HSE06-D3(BJ)//r2SCAN+rVV10 gives the reaction O-H* + Ru(tmm)(CO)3 → O-Ru(CO)3(tmm·H)* (Ru(tmm)(CO)3 = tricarbonyl(trimethylenemethane)ruthenium) at a full inhibitor layer of bis(dimethylamino)dimethylsilane (bound by SiMe2(NMe2)2 + H* → SiC4H12N* + C2H7N; 1.7 per nm²), less one molecule per cell, on amorphous HfO2 surface with an OH density of 6.7 nm⁻² (1.19 nm² surface unit cell) (remark: not checked against measurements; one patch of a glass that a learned potential made) a ΔE_TS (vs. separated reactants) of 0.62 eV, an E_a from the adsorbed state of 1.68 eV, a ΔE_TS, inhibited minus uninhibited surface, each at its best site of 0.23 eV and an E(adsorbed products) − E(separated reactants) of -0.50 eV.

r2SCAN-D4//ωB97X-D3(BJ) gives the loss of O⁻ from WOCl4(AsH3) on gas-phase electron attachment to leave neutral WCl4(AsH3) (remark: not checked against measurements) a 0 K thermochemical threshold energy of 4.60 eV.

r2SCAN+rVV10 gives phenol adsorbed on bare Ru(0001) (undissociated, 0.99 molecules/nm²) a surface deformation energy of 0.17 eV, an adsorbate distortion energy of 0.98 eV, an interaction energy (E_int) of the distorted fragments, adsorbate and surface of -4.07 eV and a dispersion component of the adsorption energy from the nonlocal correlation functional of -0.83 eV.

r2SCAN+rVV10 gives monolayer H-MoTe2 on a polar monolayer of α-In2Se3-type Ga2S3 (1×1 on 1×1 cells, the polar layer strained to fit, the polar layer's dipole away from H-MoTe2, which lies on its sixfold side) (remark: not checked against measurements) a valence band offset (H-MoTe2's edge minus the polar layer's) of 1.841 eV, a valence band edge of H-MoTe2 relative to the vacuum below the polar layer of -3.593 eV, a conduction band offset (H-MoTe2's edge minus the polar layer's) of 0.881 eV and a conduction band edge of H-MoTe2 relative to the vacuum below the polar layer of -2.393 eV.

transition-state theory on r2SCAN+rVV10 predicts that the reaction [C2H6N]* + MoCl5 → Cl* + [C2H6N]MoCl4 at a full inhibitor layer of (dimethylamino)trimethylsilane (bound by SiMe3(NMe2) → SiC3H9* + C2H6N*; 0.7 per nm²) on dried amorphous SiO2, with strained, exposed Si and 1.4 free OH per nm² (1.45 nm² cell, gas at 10 Pa) (remark: not checked against measurements; one patch of a glass that a learned potential made; the slab has a lower form; with estimated vibrations) has a base-10 logarithm of the per-site net rate in s⁻¹ at 250 °C, assuming no competing reactions of -7.8, a base-10 logarithm of the per-site net rate in s⁻¹ at 400 °C, assuming no competing reactions of -6.3 and a base-10 logarithm of the per-site net rate in s⁻¹ at 550 °C, assuming no competing reactions of -5.3.

HSE06 on r2SCAN geometries gives a Zn atom (bonded to 4 O; 2.48 Å from the defect) at interstitial H (charge -1; as a hydroxyl; nearest metals Zn at 2.4 Å, Zn at 2.5 Å, In at 2.6 Å, In at 2.8 Å and In at 3.0 Å) in amorphous In-Ga-Zn oxide (In:Ga:Zn = 2:1:1) (remark: such values missed their lab check; a learned potential made the glass; metals trap two of the electrons, and in HSE06 such forms are almost never as stable as charge +1; the sign means little, as η is near 1) a C_Q(⁶⁷Zn) of -16.0 MHz.

RPBE//rev-vdW-DF2 predicts that the reaction TiCpCl3* → Ti(cyclo[CCHCHCHCH])Cl3* + H* on Si-terminated C49-TiSi2(021) (axes a < c < b) (remark: further bonds break past the saddle) has a transition-state energy relative to the gas-phase reactant of 1.92 eV.

rev-vdW-DF2//r2SCAN+rVV10 gives the reaction O-H* + BCl3 → O-BCl2* + HCl (first ligand exchange) on hydroxylated monoclinic ZrO2(-111), with 4.5 bridging OH per nm² (1.33 nm² cell) (remark: r2SCAN+rVV10 missed its lab check on barriers) an activation barrier from the adsorbed state of 1.10 eV, a relative energy of the transition state (zero = separated reactants) of -0.96 eV and a backward barrier from an intermediate of 1.70 eV.

B2GP-PLYP-D3(BJ)//ωB97X-D3(BJ) predicts that gaseous Mo(NtBu)(NMe2)⁺ (triplet, cation of: (tert-butylimido)(dimethylamido)molybdenum) (remark: the singlet is spin-contaminated, so the true gap may differ much; a ground state's spin is unsure; spin-contaminated) has an electronic energy difference (singlet minus triplet) of -0.02 eV.

ωB97M-V//ωB97X-D3(BJ) gives gaseous TaF4(NHtBu) (name: (tert-butylamido)tetrafluorotantalum) a Ta 5d weight in the excess-electron MO of the relaxed anion of 72 %, a F 2p weight in the excess-electron MO of the relaxed anion of 13 %, a proportion of the added electron's orbital lying outside the occupied shells of the free atoms at the optimized anion geometry of 8 % and a root-mean-square orbital radius r_rms of the excess electron (relaxed anion) of 1.5 Å.

HSE06 ΔSCF on r2SCAN geometries gives a Zn atom (neighbours O at 1.92, 1.95 and 2.02 Å; H at 1.65 Å; nearest metal Zn at 2.99 Å; 1.65 Å from the defect) at an O vacancy holding one H (charge -1; as H on metal; the missing O was bonded to 1 In, 2 Ga and 1 Zn; nearest metals Ga at 1.7 Å, Ga at 1.7 Å, Zn at 1.9 Å, In at 2.6 Å and Ga at 3.2 Å) in amorphous indium gallium zinc oxide with an atomic ratio of In:Ga:Zn = 1:3:6 (remark: not checked against measurements; a learned potential made the glass; metals trap two of the electrons, and in HSE06 such forms are almost never as stable as charge +1; without the cell's charged background, about 0.2 eV higher per unit of positive charge) a Zn 2p core-level binding energy shift relative to the Zn average in the defect-free film of -0.02 eV.

rev-vdW-DF2 predicts that Rh(CH3C(O)CC(CH3)O)(acac)2 adsorbed on Al/Rh-terminated RhAl(110) (acac: acetylacetonate) (remark: the surface itself rearranges; close to its periodic image, so may depend on the cell's size) has a shortest adsorbate-surface Rh-Rh bond length of 2.63 Å, a nearest surface Al distance from adsorbate Rh of 2.99 Å, a nearest surface Al distance from adsorbate O of 1.87 Å, a nearest surface Rh distance from adsorbate O of 2.39 Å, a nearest surface Rh distance from adsorbate C of 2.11 Å and a longest C-C bond length in the adsorbate of 1.52 Å.

HISS gives H interstitial in amorphous In2O3 (E_F − E_CBM = 0, Δμ = 0 with respect to ½H2) (remark: a learned potential made the glass; the activation energy is too high, to judge by measurements) a spread (σ) between samples of the lowest formation energy plus long-range migration barrier, charge +1 of 0.06 eV.

transition-state theory on rev-vdW-DF2//r2SCAN+rVV10 gives tricarbonyl(2,3-dimethylbutadiene)ruthenium adsorbed on a full inhibitor layer of acetic acid (bound by AcOH + NH2* → C2H3O2* + NH3; 4.3 per nm²) on amorphous Si3N4 with surface densities of 4.3 NH2 and 4.3 NH per nm² (1.16 nm² surface unit cell) (remark: not checked against measurements; one patch of a glass that a learned potential made; the slab has a lower form; with estimated vibrations) a decadic logarithm of the molecular desorption rate constant in s⁻¹ at 150 °C of 12.5.

r2SCAN ΔSCF gives the metal atom (of those within 4 Å) whose 1s level changes most at an O vacancy (charge +2) in amorphous indium gallium zinc oxide with an atomic ratio of In:Ga:Zn = 3:1:1 (remark: not checked against measurements; a learned potential made the glass; without the cell's charged background, about 0.2 eV higher per unit of positive charge; some sites include a lasting rearrangement of the glass) a site-averaged Zn 2p CLS (5 Zn sites, site BE minus mean Zn BE in the defect-free film) of 0.64 eV, a Zn 2p BE shift vs. the defect-free film's Zn mean (lowest of 5 Zn sites) of 0.41 eV and a Zn 2p core-level shift (CLS) from the mean Zn 2p BE of the defect-free film, maximum across the 5 sites that are Zn of 0.99 eV.

r²SCAN gives the Ti_Ni substitutional defect at the (011) twin boundary in MnP-type NiSi (most open Ni substitutional site, solute coverage 1/0.66 nm⁻²) (remark: not checked against measurements) an energy change on moving the solute from a substitutional site in bulk NiSi to the segregation site of -0.38 eV.